We ran r²SCAN+rVV10 on the band of the torsion of OH bonded to Si (mixed with the motion of the slab's own bonds; skeletal bend at Si bonded to four O; 5 modes per cell) on α-quartz SiO2(10-10) with 7.6 vicinal silanols per nm² (lateral cell size 1.3 nm²) (remark: such values missed their lab check in r2SCAN+rVV10; less sure, as it couples to atoms that were held) and found that its harmonic wavenumber of the band's lowest mode is 784 cm-1 and its harmonic wavenumber of the band's highest mode is 790 cm-1.
We ran B2GP-PLYP-D3(BJ)//ωB97X-D3(BJ) on the gas-phase dissociative electron attachment e⁻ + SiF2(OtBu) → SiF2 + OtBu⁻ (remark: not checked against measurements) and found that its thermochemical threshold energy at 0 K is 1.22 eV.
When the reaction Al(NMe2)* + F* + HNMe2(g) → Al(NMe2)2* + HF(g) at a top Al atom (originally bonded to 3 O and 3 F) on fluorinated α-Al2O3(0001), with 15.3 F per nm² (1.37 nm² cell) is calculated with HSE06-D3(BJ)//r²SCAN+rVV10 (remark: not checked against measurements; a state may be metastable), the reaction energy of the ligand's uptake is 2.62 eV.
We ran scalar-relativistic r²SCAN on a neutral Cl atom interacting with a neutral Fe atom in vacuum (best candidate found for the electronic ground state) and found that its highest occupied orbital energy (1.1 Å apart) is -5.12 eV, its highest occupied orbital energy (1.2 Å apart) is -5.29 eV, its highest occupied orbital energy (1.3 Å apart) is -5.14 eV, its highest occupied orbital energy (1.4 Å apart) is -4.79 eV, its highest occupied orbital energy (1.5 Å apart) is -4.58 eV and its highest occupied orbital energy (1.6 Å apart) is -4.46 eV.